bcc K, neutral vacancy, pure-element reservoirs, 32-atom supercell by PBEsol -> energy of formation 0.3 eV; vs experiment: K (bcc, Im-3m): vacancy formation energy 0.34 eV
SnGe3SSe3 [Pm], Bi substituting for Se (next to 2 Ge and 1 Sn), 1 in 12 by MACE-MPA-0 (machine-learned potential) (remark: doubtful: it includes the strain energy of another functional's geometry) -> substitution energy 1.4 eV